First-principles data

Within r2SCAN meta-GGA, a (11-20)-oriented surface of SnGeSSe (R3m) (d_slab = 4.0 Å) is found to have a calculated energy gap of 1.35 eV. Al-site In (InAl) in TiCo₄Al intermetallic (F-43m) (substituted fraction x = 1/4) was studied in PET-OMat-S (machine-learned potential), where its ΔE_sub equals 0.93 eV. Within DFT (PBEsol), a neutral In vacancy in rock-salt InN (Fm-3m) (32-atom cell) (remark: doubtful) is found to have a near-Fermi-level density of states (DOS, window half-width ≈ 0.4 eV) of 0.375 states/eV per atom. Within DFT (PBEsol), a neutral vacant Ti site (VTi) (site 1 of 2) in hafnium titanium oxide HfTi₃O₈ (C222) (36-atom host supercell) is found to have a mean outward relaxation of the nearest neighbours around the defect of 0.225 Å and a max. displacement of host atoms of 0.581 Å. A (010)-oriented surface of Nb₂W₃ intermetallic (Fmmm) (d_slab = 6.8 Å) was studied in MACE-MPA-0 (machine-learned potential), where its surface formation energy equals 2.80 J m-2. A (100)-oriented surface of Ta₅Nb intermetallic (P2/m) (d_slab = 5.7 Å) was studied in DFT (PBEsol), where its mean nearest-neighbor separation equals 2.660 Å, its separation of the film's two opposite outermost atomic planes equals 4.123 Å and its minimum atomic pair distance r_min equals 2.648 Å. An ultrathin sheet of HfZrO₃Te was studied in DFT (PBEsol), where its calculated widest band gap in the vicinity of the Fermi level equals 1.063 eV and its calculated ε(lowest unoccupied) − ε(highest occupied) equals 1.063 eV. A (001)-oriented surface of rutile hafnium oxide (d_slab = 11.2 Å) was studied in DFT (PBEsol), where its surface formation energy equals 2.08 J m-2. A neutral vacant As site (VAs) in molybdenum monoarsenide (MoAs) (P6₃/mmc) (in the molybdenum-rich limit, using a cell of 32 atoms) was studied in DFT (PBEsol), where its E_form equals 2.38 eV. Ta₂Nb₃CN₄ (I4/mmm) was studied in r2SCAN meta-GGA (remark: doubtful: the k-mesh, or the interpolation on it, may be too coarse), where its near-Fermi-level density of states (DOS, window half-width ≈ 0.2 eV) equals 0.392 states/eV per atom. Within DFT-LDA, the (001) surface of TiGeSi (C2/c) (10.9 Å film) (remark: doubtful: it includes the strain energy of another functional's geometry) is found to have a surface formation energy of 2.07 J m-2. A (11-20)-oriented surface of indium aluminum nitride InAlN₂ (P3m1) (d_slab = 9.9 Å) was studied in MACE-MPA-0 (machine-learned potential), where its surface formation energy equals 1.27 J m-2. In₆AlGaTe₇S (Cm) was studied in HSE06 hybrid DFT, where its calculated energy gap equals 0.39 eV. Within r2SCAN meta-GGA, an ultrathin sheet of Mo₂S₃Se is found to have a calculated energy gap of 1.67 eV. The (010) surface of BiSbSTe2 (Pm) (10.5 Å film) was studied in DFT-LDA, where its conduction band minimum below the vacuum level equals 4.64 eV. Experimentally, bulk MnO2 (pyrolusite, P42/mnm) has a band gap of 0.25 eV. Within PW91, a (100)-oriented surface of β-manganese dioxide (d_slab = 11.1 Å) (remark: not the ground state) is found to have a calculated energy gap of 0.00 eV. Within DFT (PBEsol), Fe substituting for W (site 1 of 2) in Zr2W2C3 (R3m) (1 in 8) is found to have a near-Fermi-level density of states (DOS, window half-width ≈ 0.4 eV) of 0.401 states/eV per atom, a spin polarisation in the vicinity of the Fermi level of -7.25 %, a net spin magnetic moment per cell of 2.154 Bohr magnetons and a largest atomic spin magnetic moment of 1.835 Bohr magnetons. Within DFT (PBEsol), the (11-20) surface of Cr2SbTe (P-6m2) (6.0 Å film) is found to have a work function of 4.42 eV. Within DFT (PBEsol), a neutral O interstitial in InAlO3 (P63/mmc) (30-atom cell) is found to have a max. displacement of host atoms of 0.750 Å. When bulk Pd (phase not stated) is measured, the band gap is 0 eV (a metal, no gap). The (0001) surface of dhcp Pd (P63/mmc) (11.3 Å film) was studied in DFT (PBEsol), where its calculated energy gap equals 0.00 eV. Co-site Fe (FeCo) in YCoGa₅ intermetallic (P4/mmm) (substituted fraction x = 1/4) was studied in DFT (PBE), where its cell length a equals 4.228 Å, its c equals 6.854 Å, its mean distance between the dopant and its 8 nearest neighbours equals 2.471 Å and its change in average atomic volume equals 0.112 %. Within DFT-LDA, a (11-20)-oriented surface of Li₄SSe (R-3m) (d_slab = 10.4 Å) (remark: doubtful: it includes the strain energy of another functional's geometry) is found to have a surface formation energy of 0.56 J m-2. A (010) thin film of calcium fluoride (CaF₂) (with a thickness of about 8 Å) was studied in PBE0@PBE, where its conduction band minimum below the vacuum level equals 1.46 eV. Within r2SCAN+rVV10, a neutral vacant Li site (VLi) in alpha-lithium oxide (in the lithium-rich limit, using a cell of 48 atoms) (remark: doubtful: it includes the strain energy of another functional's geometry) is found to have an E_form of 4.07 eV.